When a short-circuited W(110)/Hf₀.₅Zr₀.₅O₂(001)/W(110) capacitor with a polar Pca2_1 film (8 cation planes thick, ordered alloy, bcc W strained to fit the film, abrupt single-domain model, polarization counted from cubic fluorite, at the interface that the polarization points toward) is calculated with r2SCAN+rVV10 (remark: not checked against measurements), the areal density of contacts from the film's O to the electrode's W is 8.8 per nm², the shortest length of contacts from the film's O to the electrode's W is 2.02 Å, the mean length of contacts from the film's O to the electrode's W is 2.09 Å, the areal density of contacts from the film's Zr to the electrode's W is 15.1 per nm², the shortest length of contacts from the film's Zr to the electrode's W is 2.82 Å and the mean length of contacts from the film's Zr to the electrode's W is 3.26 Å.